Relaxed structures from a DFT study of Hf on Ga's site near the interface of amorphous HfO2 on amorphous InGa3Zn2O8

They can include metastable forms and reference structures, such as a clean host or a free molecule. Learned potentials proposed many of the starting structures, and made any amorphous part.

A periodic cell (Ga59Hf81In20O320Zn40, charge +1), relaxed in HSE06:
520
Lattice="11 11 0 -11 11 0 0 0 25.96" pbc="T T T"
O 6.298 8.378 0.03
Ga 0.875 4.887 0.139
Ga 0.846 15.899 0.171
O 0.615 1.353 0.367
O 0.609 12.413 0.49
Ga -9.207 9.37 0.559
Ga 1.822 9.381 0.568
O 4.376 10.92 0.646
O 4.531 5.76 0.721
O -6.689 11.003 0.663
O 4.51 16.76 0.746
O 0.501 8.11 0.824
O -0.708 5.882 0.906
O 3.441 8.446 0.901
O -7.569 8.473 0.902
Zn 4.821 12.825 0.941
O 0.521 19.075 0.855
Zn -6.236 12.92 0.972
O -0.734 16.862 0.973
In -1.247 2.429 1.081
In -1.296 13.412 1.076
O 7.705 9.946 1.346
O -3.266 9.954 1.302
O 1.834 5.511 1.64
O 1.828 16.585 1.638
O -3.817 5.847 1.708
Zn -3.713 11.835 1.728
O -3.783 16.845 1.731
Zn 7.093 7.934 1.806
Zn -3.904 7.982 1.763
In -1.203 9.795 1.844
Zn 7.308 11.83 1.753
In 9.76 9.817 1.893
O -9.998 10.389 1.944
O 1.034 10.364 1.957
Zn 5.707 15.551 2.004
Ga 4.515 9.739 2.103
Ga -6.479 9.789 2.079
Ga -9.611 12.305 2.121
O 3.195 12.937 2.102
O 6.239 13.599 2.108
Zn -5.292 15.587 2.076
Ga 0.522 6.773 2.237
Ga 1.416 12.283 2.206
O -7.859 13.027 2.159
O -4.796 13.621 2.166
Zn 2.676 14.823 2.28
Ga 0.488 17.802 2.302
O 0.584 3.016 2.394
In 3.473 6.744 2.43
O -1.978 7.76 2.355
In 3.464 17.798 2.406
O -1.944 18.785 2.397
O -2.047 3.756 2.513
Ga -2.087 5.643 2.514
O -1.636 11.847 2.488
O 9.322 11.883 2.523
O -2.096 14.677 2.522
O 0.832 14.108 2.592
Ga -2.062 16.552 2.562
Zn 2.598 3.841 2.683
O -5.723 8.113 2.779
O 5.208 8.039 2.886
O -5.197 11.048 2.999
O 5.778 11.026 3.017
O 1.736 7.828 3.136
O 1.695 18.878 3.202
O 4.136 15.729 3.255
O 4.217 4.892 3.363
O -7.658 10.188 3.44
O -0.382 5.793 3.525
O 3.335 10.147 3.459
Zn 7.576 13.941 3.531
Zn -3.453 13.899 3.631
O -0.358 16.745 3.574
Ga 1.511 9.623 3.731
Ga -9.504 9.718 3.711
Zn -6.913 12.03 3.663
Zn 4.053 11.991 3.672
Ga 0.129 4.051 3.881
O -0.695 9.602 3.981
O -0.739 20.645 4.047
O 1.169 11.7 4.098
O -9.851 11.762 4.093
Ga 0.357 15.116 4.077
O -2.759 5.999 4.315
O -2.777 16.999 4.321
In -1.92 7.915 4.508
Ga -4.237 10.634 4.493
Ga 6.706 10.572 4.509
In -0.917 11.759 4.523
In -1.984 18.929 4.537
O 1.873 4.231 4.558
Ga -5.476 7.849 4.62
In 10.061 11.784 4.572
O 3.664 17.874 4.616
Ga 5.404 7.789 4.743
O 7.053 8.809 4.72
O -3.861 8.867 4.66
O 3.466 6.844 4.918
O -2.961 11.924 4.992
O -0.679 13.92 5.046
O 6.65 14.514 5.042
Ga 3.669 16.002 5.046
O -0.784 2.956 5.053
O 8.019 11.797 5.059
O 1.847 15.617 5.137
Ga 3.443 4.99 5.158
O 3.652 12.945 5.232
O -7.262 12.996 5.227
O -4.298 14.545 5.182
O 1.644 20.344 5.548
Ga -3.733 5.124 5.563
O -5.06 6.382 5.614
O 1.601 9.269 5.59
Ga -3.706 16.189 5.642
O 5.921 6.38 5.768
Ga 2.804 19.002 5.781
O 5.786 11.142 6.016
O -5.125 11.196 5.998
In 1.922 12.14 6.026
In -9.045 12.309 5.978
Zn 5.152 13.733 6.093
Ga 2.715 7.965 6.15
O -6.414 8.652 6.219
Zn -5.878 13.879 6.185
O 4.52 8.63 6.365
O -1.301 7.873 6.488
O -1.235 18.792 6.473
O -0.211 0.289 6.647
O -0.244 11.268 6.585
Zn 0.011 20.275 6.612
Zn 0.003 9.276 6.7
O 4.284 15.427 6.703
Ga -0.537 3.39 6.823
O 4.059 4.464 6.832
Ga 7.369 11.921 6.822
Ga -3.55 12.056 6.813
Ga -0.582 14.209 6.85
Zn 1.609 16.134 7.047
Ga -6.295 10.31 7.069
Ga 4.679 10.278 7.187
O 2.157 18.082 7.208
O 1.107 2.679 7.276
O -0.504 5.141 7.302
O -3.106 5.157 7.315
Zn -5.276 7.175 7.308
O -7.974 11.034 7.337
O 1.093 13.546 7.295
O -0.295 15.96 7.269
O -2.915 16.17 7.342
Zn 5.591 7.206 7.443
O 2.979 10.951 7.431
O -1.944 13.227 7.645
O 6.365 13.246 7.572
O -4.698 13.255 7.633
Ga -1.472 17.355 7.584
O -1.837 2.342 7.675
Ga -1.913 6.579 7.653
O 1.944 7.434 7.728
O -2.748 10.696 7.85
O 8.257 10.692 7.907
Ga 9.839 11.65 8.234
Zn 0.853 5.888 8.319
O -3.638 7.608 8.273
Ga -1.104 11.498 8.28
O 7.172 7.653 8.43
O -5.317 10.269 8.612
Ga 4.308 15.432 8.631
O 0.463 20.491 8.569
In -3.3 3.525 8.731
O -6.365 6.516 8.745
O 0.306 9.85 8.736
O 5.725 10.354 8.682
In -3.339 14.567 8.728
Ga 4.196 4.628 8.753
Ga -8.874 10.291 8.773
O 2.448 15.886 8.836
O 4.431 6.594 8.881
Ga -3.647 9.368 8.896
Ga 2.924 18.17 8.864
Zn 1.758 2.585 9.016
Ga 7.377 9.37 9.047
Ga 2.136 10.359 8.97
Zn 1.843 13.632 9.019
O 3.902 13.638 9.143
Zn 5.527 12.377 9.224
O -7.247 13.84 9.21
O -0.888 6.876 9.272
O -7.672 9.001 9.294
Zn -5.591 12.485 9.251
O -0.899 17.856 9.328
Ga 2.782 7.37 9.463
O 3.409 9.162 9.539
O -5.005 15.636 9.51
O 2.28 5.439 9.609
O 5.993 15.512 9.585
O -9.128 11.673 9.914
Ga -0.416 19.591 9.913
Ga -0.383 8.676 10.072
O 1.96 11.812 10.057
O 9.897 11.827 10.086
O -1.151 11.927 10.107
O 7.205 12.933 10.116
In -4.728 6.545 10.164
In 6.277 6.649 10.164
O -2.193 9.298 10.185
O -3.903 13.026 10.169
O 8.912 9.28 10.265
O 1.972 17.873 10.38
O -2.249 4.117 10.531
Ga -6.377 9.712 10.539
O 0.762 14.335 10.493
O -2.167 15.131 10.511
O 1.277 7.851 10.614
O -4.763 8.755 10.575
Ga 1.647 15.982 10.641
O 1.084 3.069 10.749
Ga -1.544 5.816 10.741
O 6.375 8.838 10.727
Ga 4.773 9.837 10.726
O -6.323 11.521 10.756
Ga -1.5 16.823 10.789
O 4.907 11.635 10.916
Ga -2.761 11.882 11.049
Ga 8.311 11.859 11.104
O -2.953 6.831 11.202
Zn -10.53 11.236 11.169
Zn 0.481 11.417 11.178
In -7.792 12.892 11.235
In 3.482 13.072 11.225
Ga 1.765 4.756 11.338
O 3.18 15.19 11.445
O -2.961 17.732 11.37
O 0.638 20.151 11.426
Zn -3.723 14.47 11.636
O -0.063 5.266 11.658
Ga -3.206 8.781 11.723
Zn 7.06 14.354 11.659
O 0.058 16.556 11.724
O 3.391 3.918 11.772
O 4.942 6.574 11.759
Ga 2.144 19.018 11.819
O -5.865 6.533 11.907
O -0.015 9.588 11.861
In -0.677 14.053 12.034
In -0.744 3.039 12.067
O -7.375 9.095 12.064
Hf 8.062 8.654 12.19
O 4.101 9.204 12.305
O -3.421 10.663 12.264
O 7.685 10.662 12.381
Ga 4.621 4.983 12.497
Ga 1.069 8.026 12.509
O -2.622 13.044 12.536
O 8.321 13.072 12.54
Ga 4.413 15.99 12.49
O 0.03 1.16 12.759
O 2.01 6.289 12.833
O 2.937 12.052 12.89
O 0.084 12.263 12.882
O 5.625 14.662 12.883
O -8.109 11.9 13.024
O -4.85 15.1 12.951
O 2.1 17.613 13.033
Zn 5.297 7.94 13.11
O -1.271 19.178 13.227
O 1.052 3.583 13.42
O -0.486 7.366 13.362
Zn -5.168 7.489 13.397
O -3.437 8.205 13.428
Zn -0.763 10.433 13.447
O 1.292 14.566 13.528
Zn 3.375 10.242 13.626
Zn 0.082 20.424 13.599
O -1.524 4.285 13.678
Zn -7.614 10.105 13.738
O -1.254 15.235 13.675
Hf 0.126 5.45 13.822
O 7.072 8.154 13.823
Hf 0.509 16.338 13.771
Hf 1.486 1.788 14.139
O 1.957 8.609 14.123
Hf -3.633 11.851 14.119
Hf 7.385 11.804 14.187
O 4.233 5.264 14.339
Hf 1.697 12.731 14.26
O 4.223 16.421 14.312
O 1.871 19.732 14.361
Zn -2.049 7.519 14.589
Hf 2.985 6.862 14.711
O -5.261 13.094 14.749
Zn -2.209 18.31 14.738
O -2.182 10.706 14.792
Hf 3.076 18.077 14.825
O -6.188 8.166 14.858
O 4.663 7.921 14.969
O -10.65 10.712 15.014
O 0.346 10.716 15.032
O 5.766 12.911 14.981
Hf -5.305 15.081 15.029
O 5.912 10.491 15.081
O 8.597 10.621 15.114
Hf 5.167 14.808 15.146
O 1.518 5.586 15.333
O -4.991 10.679 15.251
O -2.463 13.205 15.322
O 8.549 13.173 15.28
O 2.904 10.964 15.361
O -3.661 16.115 15.446
O 1.729 16.65 15.415
O -0.809 16.991 15.368
O -4.071 4.906 15.475
O -7.981 13.522 15.499
O 3.18 13.774 15.488
Hf -2.226 4.168 15.635
O -1.074 5.924 15.564
O -7.841 10.69 15.601
Hf -1.879 15.164 15.683
O 0.505 1.991 15.884
O 0.596 12.997 15.96
Hf 9.855 11.81 16.119
Hf -1.078 11.863 16.139
Hf -6.486 12.077 16.113
O -3.153 7.898 16.165
Hf 6.14 8.739 16.182
Hf 1.405 9.444 16.168
Hf 4.654 11.63 16.26
Hf 1.388 20.523 16.34
Hf -4.898 8.951 16.438
O -3.091 18.658 16.394
O 2.494 7.64 16.599
O -0.163 8.094 16.681
O 2.563 18.75 16.718
O -0.141 19.078 16.775
O -0.06 15.135 16.944
O -0.126 4.073 16.99
Hf 0.53 6.147 17.012
O -5.546 15.039 17.016
Hf 0.631 17.201 17.038
Hf 1.782 3.003 17.147
O 5.21 15.011 17.142
Hf 1.891 14.035 17.195
O 4.714 9.767 17.318
O -5.638 7.239 17.455
O 5.435 7.261 17.523
O -0.894 10.405 17.536
O -2.681 4.344 17.613
O 10.238 10.381 17.559
O -5.105 12.264 17.612
O -2.515 15.411 17.613
O 5.972 12.189 17.707
Hf -4.317 5.64 17.764
Hf -1.968 8.51 17.755
Hf -4.12 16.741 17.78
O -1.555 1.816 17.9
O 7.369 9.715 17.933
O -3.549 9.785 17.852
O 2.131 10.111 17.863
O 3.475 12.813 17.888
O -7.537 12.949 17.92
O -1.488 12.869 17.91
Hf -1.952 19.555 17.884
O 2.074 4.889 17.968
O -6.068 9.755 17.973
O -8.815 10.118 18.015
O 2.118 15.88 18.05
Hf 3.615 8.148 18.34
Hf -7.376 8.172 18.493
O 1.008 1.791 18.632
O -2.892 6.877 18.67
O 1.054 12.899 18.679
Hf -1.045 3.674 18.803
Hf 5.245 13.835 18.839
Hf -5.709 13.925 18.78
O -2.809 17.902 18.83
O -0.332 5.81 18.855
Hf -0.931 14.689 18.856
O -0.264 16.799 18.881
O 1.619 7.617 19.047
O 1.632 18.604 19.101
Hf -4.626 11.005 19.214
Hf 6.56 11.065 19.336
Hf -0.939 11.475 19.284
Hf 2.66 11.516 19.337
Hf 10.169 11.504 19.27
Hf -8.324 11.566 19.38
O 6.014 15.802 19.426
O -4.943 15.87 19.373
O 3.787 6.485 19.592
O -0.974 8.428 19.553
O -0.892 19.464 19.628
O 3.817 17.508 19.677
O 6.945 13.141 19.841
O -4.089 13.167 19.791
Hf 1.736 5.694 19.87
Hf 1.756 16.702 19.937
O 3.525 9.488 19.958
O -6.37 11.987 20.015
O 4.652 11.981 20.015
O -2.662 10.839 20.107
O 0.777 10.765 20.144
O -2.237 4.547 20.169
O -7.718 9.477 20.166
O 8.461 10.835 20.156
O -2.165 15.527 20.197
O 0.662 3.976 20.27
O -10.191 10.839 20.269
Hf -1.624 6.491 20.401
O -6.782 14.49 20.417
O 4.149 14.459 20.442
O 0.674 14.995 20.373
O -1.163 2.151 20.468
Hf 0.81 8.765 20.533
O -1.134 13.12 20.497
Hf -1.54 17.493 20.473
Hf 0.936 19.825 20.607
O -4.87 9.787 20.934
O 6.231 9.832 20.988
Hf 4.729 5.387 21.096
O 2.349 12.605 21.166
O -8.632 12.707 21.16
Hf 4.715 16.351 21.164
O 0.337 6.798 21.277
O -2.967 7.703 21.333
Hf -3.37 14.296 21.297
Hf 7.634 14.305 21.329
O 0.39 17.813 21.322
O -2.885 18.711 21.395
Hf 0.551 2.398 21.504
Hf 0.57 13.377 21.544
O 2.643 5.633 21.689
Hf 4.412 9.09 21.806
Hf -2.944 9.652 21.798
O 2.651 16.626 21.752
Hf -6.627 9.083 21.892
O -0.778 9.508 21.921
Hf 8.169 9.649 21.869
O -4.38 15.937 21.939
O -4.405 4.924 21.981
O -5.722 7.201 22.029
O 5.313 7.227 21.972
O 2.299 8.471 22.023
Hf 4.209 13.029 22.009
Hf -6.776 13.061 21.996
O -0.684 20.501 22.009
O 2.283 19.46 22.194
O -1.935 5.656 22.415
O -1.897 16.65 22.449
O -6.772 11.005 22.54
O 4.226 10.985 22.521
O -4.762 13.179 22.51
O 6.226 13.182 22.523
Hf -3.79 6.686 22.932
O -6.771 15.009 22.875
O 4.212 14.985 22.902
Hf -3.768 17.68 22.94
O -2.301 2.826 22.975
Hf 1.664 6.813 23.027
O -2.304 13.833 22.966
O 0.457 3.526 23.126
Hf 1.63 17.785 23.094
O 0.429 0.982 23.233
O 0.498 14.489 23.193
O 0.406 11.967 23.275
O -3.823 8.726 23.483
O 7.227 8.72 23.525
O -2.366 10.786 23.478
O 8.703 10.776 23.547
Hf -0.381 10.191 23.724
Hf -0.293 21.198 23.81
Hf -1.356 4.423 23.882
O 0.375 8.27 23.942
Hf -1.358 15.396 23.906
O 4.268 8.936 23.995
O -6.74 8.955 24.038
O -7.833 12.747 24.045
O 0.347 19.229 24.023
O 3.171 12.737 24.053
O 3.114 6.385 24.375
Hf -3.9 13.216 24.406
Hf 7.119 13.215 24.417
O 3.104 17.356 24.424
O 0.325 5.837 24.463
O -5.212 5.97 24.48
O 5.801 5.984 24.457
O 0.301 16.814 24.522
Hf -7.079 10.901 24.564
Hf 3.943 10.867 24.552
Hf 1.26 2.219 24.651
O -2.485 6.581 24.686
O -4.93 11.333 24.691
O 6.095 11.33 24.681
Hf 1.275 13.173 24.716
O -2.492 17.551 24.71
Hf 4.143 4.507 24.751
Hf 4.139 15.488 24.775
O -9.094 10.325 24.974
O 1.945 10.382 25.014
O -2.97 3.95 25.069
Hf -3.512 9.965 25.139
O -2.974 14.931 25.088
Hf 7.505 9.964 25.174
Hf -6.37 7.476 25.347
Hf 4.639 7.481 25.344
O 2.329 3.863 25.44
Hf -0.779 7.393 25.353
O -5.581 14.031 25.396
O 5.427 14.026 25.407
Hf -0.816 18.386 25.421
O -0.323 3.53 25.528
O -1.407 9.425 25.466
O -0.326 14.518 25.57
O 2.341 14.826 25.568
O -1.394 20.425 25.551
Zn -3.766 5.527 25.796
Zn -3.789 16.509 25.816
O -4.708 8.394 25.949
O -2.802 12.29 25.901
O 8.213 12.3 25.918
